DFT results

Q: What does DFT (r2SCAN) give for the fcc Cu Σ17(410)[001] STGB with a solute Hf atom (Cu substitutional site, 1.5 Å off the boundary plane, 1 solute/0.79 nm²) (remark: this method missed its lab check)?
A: The energy change on moving the solute from a substitutional site in bulk Cu to the segregation site is -0.29 eV.